Simulation summary

crystal & system & theory & remark & result \\
\hline
reaction Ru(tmm)(CO)3* → Ru(tmm)(CO)2* + CO* on Ru(0001) precovered with 5.0 O per nm² & 1.59 nm² cell, tmm: trimethylenemethane & rev-vdW-DF2 & this method missed its lab check on clean surfaces' barriers & activation energy (E$_a$) relative to the adsorbed reactant state 0.12 eV; transition-state energy referenced to the vapour-phase reactant -2.45 eV \\
the reaction Mo((CH3)3CN)2* → Mo((CH3)3CN)* + (CH3)3CN* on Mo(111) & - & RPBE//rev-vdW-DF2 & - & activation energy (E$_a$) relative to the adsorbed reactant state 1.29 eV \\
dissociation step *CHCHC → *C$_2$H$_2$ + *C on the (111) facet of NiSi terminated by both Ni and Si & - & rev-vdW-DF2 & this method missed its lab check; the surface itself rearranges; a much lower path may exist & activation energy (E$_a$) relative to the adsorbed reactant state 1.79 eV \\
surface reaction SiHCH₂CHCH₂_ads → SiCH₂CHCH₂_ads + H_ads on CoSi(100), Co/Si termination & - & optB88-vdW//rev-vdW-DF2 & the same calculation in rev-vdW-DF2 missed its lab check & activation energy (E$_a$) relative to the adsorbed reactant state 0.31 eV \\
*AlH(CH$_3$)$_2$ decomposition to *AlH(CH$_3$) + *CH$_3$ over the Al-terminated (001) facet of θ-phase CuAl$_2$ with CH$_3$ preadsorbed at 6.8 nm⁻² & 1.46 nm² cell & r2SCAN+rVV10//rev-vdW-DF2 & the same calculation in rev-vdW-DF2 missed its lab check on clean surfaces' barriers; the surface itself rearranges; the layer rearranges into a higher form than its reference, and a lower one may exist; the saddle has no imaginary mode on a rigid slab & activation energy (E$_a$) relative to the adsorbed reactant state 0.43 eV; E$_a$,rev (from separately adsorbed products) 0.19 eV \\
surface decomposition of Si$_2$Cl$_6$* to SiCl$_2$SiCl$_3$* + Cl* on the Si termination of TiSi$_2$(111) in the C54 phase & - & optB88-vdW//rev-vdW-DF2 & the same calculation in rev-vdW-DF2 missed its lab check & activation energy (E$_a$) relative to the adsorbed reactant state 0.47 eV; transition-state energy referenced to the vapour-phase reactant -0.18 eV \\
CH$_3$C(a) → CH$_2$C(a) + H(a) on the Pt(111) facet & - & optB88-vdW//rev-vdW-DF2 & the same calculation in rev-vdW-DF2 missed its lab check & activation energy (E$_a$) relative to the adsorbed reactant state 1.22 eV \\
the reaction cyclo[CCCHCHCHCH]* → cyclo[CCCCHCHCH]* + H* on Rh(211) & - & RPBE//rev-vdW-DF2 & - & activation energy (E$_a$) relative to the adsorbed reactant state 1.04 eV \\
the reaction AlHCl* → AlH* + Cl* on Al/Rh-terminated RhAl(110) & - & optB88-vdW//rev-vdW-DF2 & the same calculation in rev-vdW-DF2 missed its lab check; a bond is so stretched that an adsorbate may be little more than its pieces & activation energy (E$_a$) relative to the adsorbed reactant state 0.75 eV \\
the reaction CHCHCHCHC* → CCHCHCHC* + H* on Ir(211) & - & optB88-vdW//rev-vdW-DF2 & the same calculation in rev-vdW-DF2 missed its lab check & activation energy (E$_a$) relative to the adsorbed reactant state 0.41 eV \\
bond-breaking step that turns adsorbed CH$_2$OH into adsorbed CHOH plus hydrogen adatom on Al/Co-terminated CoAl(110) & - & optB88-vdW//rev-vdW-DF2 & the same calculation in rev-vdW-DF2 missed its lab check & activation energy (E$_a$) relative to the adsorbed reactant state 0.20 eV \\
bond-breaking step that turns adsorbed CH$_3$NH into adsorbed CH$_2$NH plus hydrogen adatom on Co/Si-terminated CoSi$_2$(110) & - & RPBE//rev-vdW-DF2 & - & activation energy (E$_a$) relative to the adsorbed reactant state 1.08 eV \\